HSE06 predicts that the (10-10) surface of Cu2In3Mg3Rh (P-62m) (6.6 Å film) has a calculated band-gap energy of 0.00 eV.